When the gas-phase reaction of Hf(N(CH3)2)4 with HI to form Hf(N(CH3)2)3I and HN(CH3)2 is calculated with ωB97X-D3(BJ), the Hf–I internuclear separation for the new bond in the first-listed product is 2.74 Å, the Hf–I Mayer bond order in the first product (new bond) is 0.99, the q_Hirshfeld(Hf) in product 1 is 0.60 e, the r_H–N (new bond in product 2) is 1.01 Å and the second-product Mayer bond order for the newly created H–N bond is 0.98.